Calculations on the (010) face of Al5 Au1 Cu4 (space group Cm) (thickness t = 6.2 Å) with r2SCAN yield a workfunction of 4.81 eV.
Calculations on a neutral S-on-Se antisite defect in a sheet of S1 Se1 Ti1 (36-atom simulation cell) with HSE06 (remark: doubtful: this k-mesh is coarse for a metal) yield a workfunction of 5.29 eV.
With PBEsol, we obtain for the (010) face of Ag1 Ga1 Se1 Te1 (space group Cm) (thickness t = 7.9 Å) (remark: doubtful: the cells may differ in a second way, such as a distortion that only some of them made, so their differences needn't come from the stated change) a workfunction of 4.35 eV.
Calculations on the (100) surface of CaIn (space group I4/mmm) (7.3 Å film) with PBEsol yield a workfunction of 3.92 eV.
Calculations on the (100) face of La1 Sc1 Te1 (space group P4/nmm) (thickness t = 11.1 Å) with revPBE yield a workfunction of 2.93 eV.
With PBE+D3(BJ), we obtain for a two-dimensional crystal of S2 Se2 Sn1 Zr1 (space group Pm) (number of layers: 1) (remark: doubtful) a workfunction of 5.82 eV.
Calculations on a (001) slab of Au (with a thickness of about 10 Å) with PBE yield a workfunction of 5.06 eV.
Calculations on the (110) surface of CsCl-type LiPd (space group Pm-3m) (4.2 Å film) with PBE yield a workfunction of 3.84 eV.
Calculations on a two-dimensional crystal of Pt1 Se1 Te1 (space group P3m1) (2L) with r2SCAN (remark: doubtful) yield a workfunction of 5.28 eV.
Calculations on the (11-20) face of Ag1 Cr1 S2 (space group R3m) (thickness t = 5.3 Å) with PBE yield a workfunction of 5.07 eV.
Calculations on the (100) face of Cu1 Se2 (space group Pnnm) (thickness t = 9.9 Å) with PBEsol yield a workfunction of 4.99 eV.
With LDA, we obtain for the (10-10) face of C14 Laves phase TiFe2 (thickness t = 4.0 Å) a workfunction of 4.34 eV.